1. θ-Al<sub>2</sub>O<sub>3</sub> (C2/m), Ge–vacancy complex (Ge<sub>Al</sub>–V<sub>Al</sub>), in the lowest form on its migration path: HSE06 (remark: not checked against measurements) relaxation volume at charge -2, Fermi level at the top of the valence band 2.1 Å^3, relaxation volume of the defect with charge -2, electron chemical potential at the CBM -12.4 Å^3
2. monoclinic ZrO<sub>2</sub> (P2<sub>1</sub>/c), Zr-site Rh (Rh<sub>Zr</sub>), in its lowest form at each charge: r2SCAN (remark: not checked against measurements) relaxation volume at charge -3, Fermi level at the top of the valence band 8.0 Å^3, relaxation volume of the defect with charge -3, electron chemical potential at the CBM 7.6 Å^3, slope of defect formation energy vs. (001) biaxial tensile strain, charge state -3, Fermi level at VBM -249 meV/%, strain coefficient of the formation energy for uniaxial stress along [100], tension positive, charge state q = -3, E<sub>F</sub> = VBM -138 meV/%
3. C54 TiSi<sub>2</sub>, Ti-site Ag (Ag<sub>Ti</sub>): RPBE (remark: not checked against measurements) defect relaxation volume 5.1 Å^3, dE_f/dε for biaxial strain in the (001) plane, tension positive -57 meV/%, ∂E<sub>form</sub>/∂ε for [100] uniaxial loading with free lateral relaxation, tensile strain positive 1 meV/%
4. cubic RuSi (Pm-3m), S interstitial (S<sub>i</sub>), most stable site, S next to 2 Si and 4 Ru: r2SCAN (remark: rough, from a coarse k-mesh) defect relaxation volume 25.0 Å^3
5. cubic Y2O3 (Ia-3), interstitial Na, in the lowest form on its migration path: r2SCAN (remark: a rival form or path lies close; not checked against measurements) relaxation volume at charge +1, Fermi level at the top of the valence band 6.7 Å^3, relaxation volume of the defect with charge +1, electron chemical potential at the CBM 11.1 Å^3
6. CuAl (C2/m), Cu on Al's site, the 2d Al site, cell with β = 125°: r2SCAN defect relaxation volume (240-site supercell) -3.2 Å^3, shortest defect–Cu distance 2.40 Å, Bader charge on the Cu point-defect atom -0.35 e
7. Ti2AlN (P63/mmc), interstitial H, most stable site without zero-point energy, H next to 1 Al and 3 Ti: r2SCAN (remark: rough, from a coarse k-mesh) defect relaxation volume 1.4 Å^3
8. cubic Al<sub>2</sub>Lu (Fd-3m), off-center substitutional Cl at the Al site: r2SCAN defect relaxation volume (192-site supercell) 10.0 Å^3, shortest defect–Al distance 2.45 Å, off-centre displacement of the Cl defect atom from its site 0.93 Å
9. monoclinic InGaZnO<sub>4</sub> (P2/m), Sn–Zn complex (Sn<sub>Ga</sub>–Zn<sub>Ga</sub>), with its cations ordered, in its lowest form at each charge: DD-r²SCAN (remark: not checked against measurements) relaxation volume ΔV<sub>rel</sub> of the 0 charge state 9.9 Å^3, strain derivative of the formation energy in charge state 0 under tensile biaxial strain in the (001) plane -81 meV/%, ∂E<sub>form</sub>/∂ε for [100] uniaxial loading with free lateral relaxation, tensile strain positive, charge 0 -13 meV/%
10. fcc Ag, substitutional W (W<sub>Ag</sub>): PBEsol (remark: this method missed its lab check) defect relaxation volume -0.8 Å^3, dE_f/dε for biaxial strain in the (111) plane, tension positive 7 meV/%, ∂E<sub>form</sub>/∂ε for [100] uniaxial loading with free lateral relaxation, tensile strain positive 1 meV/%
11. cubic Cu (Fm-3m), interstitial F diffusion, at the highest saddle for diffusion in three dimensions, F next to 4 Cu: r2SCAN (remark: rough, from a coarse k-mesh) defect relaxation volume 16.7 Å^3
12. cubic C (Fd-3m), substitutional Cu (Cu<sub>C</sub>), in its lowest form at each charge: r2SCAN relaxation volume at charge -1, Fermi level at the top of the valence band 9.3 Å^3, relaxation volume of the defect with charge -1, electron chemical potential at the CBM 8.5 Å^3, min. slope of formation energy vs. (001) biaxial tensile strain across orientational variants of the defect, q = -1, E<sub>F</sub> = VBM -525 meV/%, upper bound over defect orientations of the formation energy change per unit tensile biaxial strain in the (001) plane, charge -1, Fermi level at VBM -440 meV/%, rate of change of the formation energy with uniaxial-stress tensile strain along [110], q = -1, Fermi energy at the valence band edge, lowest value over orientations -333 meV/%, upper limit over orientations of the formation energy vs. tensile strain slope, uniaxial stress along [110], charge -1, Fermi energy at the valence band edge -186 meV/%
13. rock-salt TiC, Ti-site Au (Au<sub>Ti</sub>): r2SCAN (remark: not checked against measurements) defect relaxation volume 3.2 Å^3, dE_f/dε for biaxial strain in the (001) plane, tension positive -80 meV/%, ∂E<sub>form</sub>/∂ε for [100] uniaxial loading with free lateral relaxation, tensile strain positive -32 meV/%
14. wurtzite GaN, N-on-Ga antisite defect (N<sub>Ga</sub>), in its lowest form at each charge: DD-r²SCAN (remark: not checked against measurements) relaxation volume ΔV<sub>rel</sub> of the 0 charge state -6.0 Å^3, strain derivative of the formation energy in charge state 0 under tensile biaxial strain in the (001) plane 346 meV/%, ∂E<sub>form</sub>/∂ε for [100] uniaxial loading with free lateral relaxation, tensile strain positive, charge 0 117 meV/%
15. W (Im-3m), Co on W's site next to a vacancy of W, in the lowest form on its migration path: RPBE (remark: the same calculation in PBEsol missed its lab check) defect relaxation volume -9.0 Å^3
16. bixbyite In<sub>2</sub>O<sub>3</sub> (Ia-3), O-site C (C<sub>O</sub>), in its lowest form at each charge: DD-r²SCAN (remark: not checked against measurements) relaxation volume at charge +2, Fermi level at the top of the valence band 12.6 Å^3, relaxation volume of the defect with charge +2, electron chemical potential at the CBM 23.9 Å^3, min. slope of formation energy vs. (001) biaxial tensile strain across orientational variants of the defect, q = +2, E<sub>F</sub> = VBM -237 meV/%, upper bound over defect orientations of the formation energy change per unit tensile biaxial strain in the (001) plane, charge +2, Fermi level at VBM -62 meV/%, rate of change of the formation energy with uniaxial-stress tensile strain along [110], q = +2, Fermi energy at the valence band edge, lowest value over orientations -97 meV/%, upper limit over orientations of the formation energy vs. tensile strain slope, uniaxial stress along [110], charge +2, Fermi energy at the valence band edge 32 meV/%
17. baddeleyite-type HfO<sub>2</sub>, O-site Te (Te<sub>O</sub>), in its lowest form at each charge: r2SCAN (remark: not checked against measurements) relaxation volume at charge -1, Fermi level at the top of the valence band 16.1 Å^3, relaxation volume of the defect with charge -1, electron chemical potential at the CBM 15.2 Å^3
18. Mo (Im-3m), Zr on Mo's site: r2SCAN defect relaxation volume (216-site supercell) 4.9 Å^3, shortest defect–Mo distance 2.78 Å, Bader charge on the Zr point-defect atom 1.20 e
19. hexagonal La2O3 (P-3m1), F on O's site next to Si on La's site, in its lowest form at each charge: HSE06 (remark: not checked against measurements) relaxation volume ΔV<sub>rel</sub> of the 0 charge state 4.7 Å^3, strain derivative of the formation energy in charge state 0 under tensile biaxial strain in the (001) plane 0 meV/%, strain sensitivity of the defect formation energy under [100] uniaxial tensile stress, signed minimum over orientations (q = 0) -15 meV/%, dE_f/dε for uniaxial stress ∥ [100] (ε > 0 in tension, q = 0, max. over orientations) 8 meV/%
20. HfSiO4 (I41/amd), interstitial As, in the lowest form on its migration path: PBEsol (remark: a rival form or path lies close; not checked against measurements) relaxation volume at charge -1, Fermi level at the top of the valence band 16.3 Å^3, relaxation volume of the defect with charge -1, electron chemical potential at the CBM 12.6 Å^3
21. cubic InAs (F-43m), In-site Y at the (111) ISF, charge 0: r²SCAN (VASP) relaxation volume Ω<sub>rel</sub> in the bulk-like region distant from the fault 10.3 Å^3
22. cubic Fe (Im-3m), interstitial N diffusion, ferromagnetic, at the highest saddle for diffusion in three dimensions, N next to 4 Fe: RPBE (remark: rough, from a coarse k-mesh) defect relaxation volume 11.3 Å^3
23. Ta (Im-3m), Rh on Ta's site: r2SCAN defect relaxation volume (216-site supercell) -5.7 Å^3, shortest defect–Ta distance 2.83 Å, Bader charge on the Rh point-defect atom -1.48 e
24. HfZrO4 (Pc), interstitial H, an ordered alloy, in its lowest form at each charge: DD-r²SCAN (remark: not checked against measurements) relaxation volume at charge +1, Fermi level at the top of the valence band 1.6 Å^3, relaxation volume of the defect with charge +1, electron chemical potential at the CBM 3.8 Å^3, slope of defect formation energy vs. (001) biaxial tensile strain, charge state +1, Fermi level at VBM -27 meV/%, strain coefficient of the formation energy for uniaxial stress along [100], tension positive, charge state q = +1, E<sub>F</sub> = VBM -34 meV/%